Simulation summary

trigonal CaO6SnTe (space group P312); r²SCAN; average volume per atom: 13.4 Å3/atom
orthorhombic B6IrMo2 (space group Cmcm); r²SCAN; crystallographic density Dx: 8.89 g cm⁻³; energy relative to competing phases: -12 meV per atom; E_coh per atom: 6.54 eV per atom; Fermi-level density of states: 0.21 per eV per atom
rutile iron dioxide; r2SCAN+U; E_f: -1.27 eV per atom
monoclinic Br2SSi (space group P21/c); HSE; calculated bandgap energy: 5.08 eV
Ra(PF6)2 (space group C2); r2SCAN+rVV10; crystallographic density Dx: 4.22 g cm⁻³; E_coh per atom: 4.47 eV per atom
monoclinic CuPS3 (space group C2/m); HSEsol; magnetic moment: 0.00 μ_B/atom
hexagonal Ca2SiO4 (calcium orthosilicate) (space group P63mc); HSE; calculated smallest direct band-gap energy Eg,dir: 4.82 eV
tetragonal MgSe3Si (space group I-42d); r2SCAN+rVV10; average volume per atom: 25.9 Å3/atom
cubic Ca2Si (dicalcium silicide) (space group Fm-3m); DD-RSH-CAM; calculated excess of the smallest direct bandgap over the fundamental bandgap at the DD-RSH-CAM level: 0.04 eV
perovskite sodium metaantimonate; r2SCAN+rVV10; crystallographic density Dx: 5.72 g cm⁻³; energy relative to competing phases: 35 meV per atom; E_coh per atom: 4.30 eV per atom [observed: NaSbO3 (brizziite, R-3): density = 4.82 g/cm³ (specific gravity)]
tetragonal F7TaTl2 (space group P-4m2); r²SCAN; average volume per atom: 18.1 Å3/atom
Pd3Zn4 (space group R-3m); r²SCAN; crystallographic density Dx: 9.86 g cm⁻³; energy relative to competing phases: 38 meV per atom; E_coh per atom: 3.09 eV per atom; Fermi-level density of states: 0.24 per eV per atom
cubic BiCoTe (space group P213); r²SCAN; crystallographic density Dx: 10.11 g cm⁻³; energy relative to competing phases: 151 meV per atom; E_coh per atom: 3.09 eV per atom
triclinic EuO3Se (space group P-1); r2SCAN+U, with Eu²⁺ and U = 5 eV; r2SCAN+U band gap including 4f electrons: 2.36 eV
rhombohedral CaZrO3 (calcium zirconium trioxide) (space group R-3); HSE; calculated smallest direct band-gap energy Eg,dir: 6.55 eV
orthorhombic Fe2O3 (iron sesquioxide) (space group Ima2); r2SCAN+U; E_f: -1.64 eV per atom [observed: Fe2O3 (R-3c): formation enthalpy = -824.2 kJ/mol]